DFT results

Calculations on a nanosheet of ordered In0.5Ga0.5S (in-plane strain: -1%, biaxial) with GGA-PBEsol (remark: without LO-TO splitting) yield a highest phonon wavenumber at q = 0 (without LO–TO splitting) of 341 1/cm.
Calculations on ordered In0.25Ga0.25Al0.5P (R3m, No. 160) ((0001)-plane biaxial strain: -3%, cell clamped out of plane) with GFN1-xTB (tight binding) yield an E_strained − E_unstrained of 23.29 meV per atom and an average in-plane stress (tensile positive) of -5.885 GPa.
Calculations on Ca2TiGeN4 (I-4, No. 82) with PET-OMAD-S (machine-learned potential) yield a mean atomic volume of 13.7 Å³ per atom.
With GGA-PBEsol, we obtain for MgZnO2 (P3m1) (P3m1 order with 33% unlike pairs) a formation energy per atom of -2.07 eV/atom.